Simulation summary

At the r²SCAN+rVV10 level, a-(HfO2)0.84(TiO2)0.16 (remark: a learned potential made the glass) shows a high-frequency dielectric constant ε_∞ of 4.62 and a static dielectric constant ε_0 of 21.2. According to r²SCAN+rVV10, a-(Al2O3)0.379(HfO2)0.621 (remark: a learned potential made the glass) has a high-frequency dielectric constant ε_∞ of 3.57 and a static dielectric constant ε_0 of 13.7. According to r²SCAN+rVV10, a-Ge11Si10As17Se62 (remark: a learned potential made the glass) has a high-frequency dielectric constant ε_∞ of 5.90 and a static dielectric constant ε_0 of 7.70. According to r²SCAN+rVV10, a-(SiO2)0.69(GeO2)0.31 (remark: a learned potential made the glass) has a high-frequency dielectric constant ε_∞ of 2.29 and a static dielectric constant ε_0 of 4.32. According to r²SCAN+rVV10, a-(HfO2)0.571(Ta2O5)0.25(La2O3)0.179 (remark: a learned potential made the glass) has a high-frequency dielectric constant ε_∞ of 4.35 and a static dielectric constant ε_0 of 22.1. At the r²SCAN+rVV10 level, a-(SnO2)0.57(In2O3)0.266(ZnO)0.165 (remark: a learned potential made the glass) shows a high-frequency dielectric constant ε_∞ of 4.42 and a static dielectric constant ε_0 of 17.0. At the r²SCAN+rVV10 level, amorphous Si54Ge27Al19 oxide (remark: a learned potential made the glass; the cells have voids) shows a high-frequency dielectric constant ε_∞ of 2.33 and a static dielectric constant ε_0 of 4.83. At the r²SCAN+rVV10 level, a-Si0.93Al0.07O0.122N1.229 (remark: a learned potential made the glass) shows a high-frequency dielectric constant ε_∞ of 4.01 and a static dielectric constant ε_0 of 8.44. According to r²SCAN+rVV10, a-(Ta2O5)0.442(HfO2)0.45(Al2O3)0.109 (remark: a learned potential made the glass) has a high-frequency dielectric constant ε_∞ of 4.08 and a static dielectric constant ε_0 of 17.1. At the r²SCAN+rVV10 level, a-Ge21P6Se65S8 (remark: a learned potential made the glass) shows a high-frequency dielectric constant ε_∞ of 6.28 and a static dielectric constant ε_0 of 8.20. At the r²SCAN+rVV10 level, a-(Al2O3)0.487(B2O3)0.193(SiO2)0.319 (remark: a learned potential made the glass) shows a high-frequency dielectric constant ε_∞ of 2.50 and a static dielectric constant ε_0 of 6.15. According to r²SCAN+rVV10, a-(In2O3)0.818(WO3)0.182 (remark: a learned potential made the glass) has a high-frequency dielectric constant ε_∞ of 4.45 and a static dielectric constant ε_0 of 17.3. According to r²SCAN+rVV10, a-Al0.79Zr0.21O1.07N0.357 (remark: a learned potential made the glass) has a high-frequency dielectric constant ε_∞ of 3.77 and a static dielectric constant ε_0 of 12.9. According to r²SCAN+rVV10, amorphous Sb40Se34Te26 (remark: a learned potential made the glass) has a high-frequency dielectric constant ε_∞ of 14.5 and a static dielectric constant ε_0 of 47.5. According to r²SCAN+rVV10, amorphous Bi40Ta12Te48 oxide (remark: a learned potential made the glass) has a high-frequency dielectric constant ε_∞ of 4.85 and a static dielectric constant ε_0 of 29.0. According to r²SCAN+rVV10, a-As39S61 (remark: a learned potential made the glass) has a high-frequency dielectric constant ε_∞ of 6.12 and a static dielectric constant ε_0 of 8.84. According to r²SCAN+rVV10, a-(In2O3)0.621(Ga2O3)0.103(SnO2)0.155(ZnO)0.121 (remark: a learned potential made the glass) has a high-frequency dielectric constant ε_∞ of 4.35 and a static dielectric constant ε_0 of 15.5. At the r²SCAN+rVV10 level, a-(SiO2)0.739(BaO)0.174(Al2O3)0.054(P2O5)0.033 (remark: a learned potential made the glass) shows a high-frequency dielectric constant ε_∞ of 2.42 and a static dielectric constant ε_0 of 5.98. According to r²SCAN+rVV10, amorphous Si62B38 oxynitride with 62% N (remark: a learned potential made the glass) has a high-frequency dielectric constant ε_∞ of 3.18 and a static dielectric constant ε_0 of 5.86. At the r²SCAN+rVV10 level, a-Si47Te53 (remark: a learned potential made the glass) shows a high-frequency dielectric constant ε_∞ of 9.55 and a static dielectric constant ε_0 of 12.3. At the r²SCAN+rVV10 level, a-(TiO2)0.743(Ta2O5)0.138(Sc2O3)0.06(ZrO2)0.06 (remark: a learned potential made the glass) shows a high-frequency dielectric constant ε_∞ of 5.10 and a static dielectric constant ε_0 of 26.7. At the r²SCAN+rVV10 level, amorphous Ge31Se46S23 (remark: a learned potential made the glass) shows a high-frequency dielectric constant ε_∞ of 5.39 and a static dielectric constant ε_0 of 7.32. At the r²SCAN+rVV10 level, amorphous Si58Al33Ti9 oxide (remark: a learned potential made the glass) shows a high-frequency dielectric constant ε_∞ of 2.46 and a static dielectric constant ε_0 of 5.50. At the r²SCAN+rVV10 level, amorphous Ti62Nb23Sc10Zr5 oxide (remark: a learned potential made the glass) shows a high-frequency dielectric constant ε_∞ of 5.25 and a static dielectric constant ε_0 of 30.2. At the r²SCAN+rVV10 level, amorphous Si56Mg32Al12 oxide (remark: a learned potential made the glass) shows a high-frequency dielectric constant ε_∞ of 2.48 and a static dielectric constant ε_0 of 7.07. At the r²SCAN+rVV10 level, a-Sb47Te24Se29 (remark: a learned potential made the glass) shows a high-frequency dielectric constant ε_∞ of 16.5 and a static dielectric constant ε_0 of 43.4. According to r²SCAN+rVV10, amorphous As36S33Se31 (remark: a learned potential made the glass) has a high-frequency dielectric constant ε_∞ of 7.13 and a static dielectric constant ε_0 of 10.4. At the r²SCAN+rVV10 level, amorphous Si55Mg45 oxide (remark: a learned potential made the glass) shows a high-frequency dielectric constant ε_∞ of 2.47 and a static dielectric constant ε_0 of 6.40. According to r²SCAN+rVV10, a-(Ta2O5)0.351(GeO2)0.649 (remark: a learned potential made the glass) has a high-frequency dielectric constant ε_∞ of 3.55 and a static dielectric constant ε_0 of 12.1. At the r²SCAN+rVV10 level, a-Si8B35C57 (at.%, ρ = 2.946 g/cm³) (remark: a learned potential made the glass; the glass is under strong stress) shows a high-frequency dielectric constant ε_∞ of 14.4 and a static dielectric constant ε_0 of 22.1. According to r²SCAN+rVV10, a-Si0.7Ba0.2Y0.1O1.361N0.259 (remark: a learned potential made the glass) has a high-frequency dielectric constant ε_∞ of 2.86 and a static dielectric constant ε_0 of 8.54. At the r²SCAN+rVV10 level, amorphous Sb35Ge7Te58 (remark: a learned potential made the glass) shows a high-frequency dielectric constant ε_∞ of 19.1 and a static dielectric constant ε_0 of 47.1.